Calculated properties

compound; space group; system; theory; result
CuF6Sn; P-1; temperature: 300 K; DFT-r2SCAN; "a-axis lattice thermal conductivity 4.2 W/(m·K); lattice thermal conductivity along the b axis 3.4 W/(m·K); κ_L along c 5.4 W/(m·K)"
MnO6RhSr; P312; temperature: 600 K; DFT-r2SCAN; "lattice contribution to the thermal conductivity 3.2 W/(m·K); monoisotopic lattice thermal conductivity 3.2 W/(m·K); lattice contribution to the thermal conductivity with 100 nm grains 2.8 W/(m·K); phononic thermal diffusivity 1.1 mm²/s; constant-volume heat capacity 2.92 MJ/(m³ K); heat-capacity-weighted anharmonic phonon linewidth as a percentage of frequency 3.1"
HfTiS6; Pm; at 300 K; r²SCAN+rVV10; "lattice contribution to the thermal conductivity 8.1 W/(m·K); monoisotopic lattice thermal conductivity 8.2 W/(m·K); lattice contribution to the thermal conductivity with 100 nm grains 5.0 W/(m·K); phononic thermal diffusivity 4.4 mm²/s; constant-volume heat capacity 1.86 MJ/(m³ K); heat-capacity-weighted anharmonic phonon linewidth as a percentage of frequency 2.4"
BaCaOSb2Sr2; I4mm; temperature: 300 K; r²SCAN+rVV10; "a-axis lattice thermal conductivity 2.8 W/(m·K); lattice thermal conductivity along the b axis 2.8 W/(m·K); κ_L along c 1.1 W/(m·K)"